* fluorinated α-Al2O3(0001), with 15.3 F per nm², reaction Al(NMe2)2* + F* + HNMe2(g) → Al(NMe2)3* + HF(g) at a top Al atom (originally bonded to 3 O and 3 F), 1.37 nm² cell: r2SCAN+rVV10 (remark: not checked against measurements; a state may be metastable; the last uptake includes an O atom's return to its site) ΔE of ligand uptake 2.21 eV
* a-HfO₂ surface, no adsorbates, reaction Hf* + Hacac(g) → Hf(acac)* + H* (on O) at a top Hf atom (originally bonded to 5 O), cell area 1.19 nm²: r2SCAN+rVV10 (remark: not checked against measurements; one patch of a glass that a learned potential made) ΔE of ligand uptake -3.21 eV